DFT results

Zr2CoN2 in I4/mmm by r2SCAN-L → calculated band gap 0.00 eV
Ca4Ni4Pb in No. 12 by optB88-vdW → density of states within about 0.2 eV of the Fermi level 0.645 states/eV per atom
GdY2Zn6Al6 in No. 69 by r2SCAN meta-GGA → energy of formation -0.47 eV per atom
Al4Ge4Te3S in Pm, on the lattice of Ga4Ge4Te3S by GW (G0W0 from r2SCAN) → calculated smallest direct gap 1.456 eV